Computed values

rhombohedral AlBiO$_3$ [R3c, no. 161]
functional: r2SCAN+rVV10
computed least direct gap: 3.46 eV

SnGa$_4$Sb$_2$Te [I-42m, no. 121]
functional: DFT-HSE06
computed least direct gap: 0.79 eV

Na2HgGeSe4 [I-42m]
functional: DFT-HSE06
computed least direct gap: 1.99 eV

Zr$_2$La$_2$O$_7$ pyrochlore
functional: r2SCANh
computed least direct gap: 5.45 eV
density: 6.04 g/cm³
energy above competing phases: -60 meV/atom
observed: density = 6.05 g/cm³ (pyrochlore, ceramic, theoretical X-ray density, XRD lattice constant)